Computed values

Compound, Symmetry, Functional, Remark, Mixing enthalpy with respect to Cmcm PdIn3 and Cmcm PdCd3 [meV atom⁻¹]
Pd2Cd5In, P3m1, r²SCAN, doubtful: the cell and its end members may not have kept one structure, -13.17
Pd2CdIn5, Amm2, PET-OMat-S (machine-learned potential), doubtful: the cell and its end members may not have kept one structure, -4.165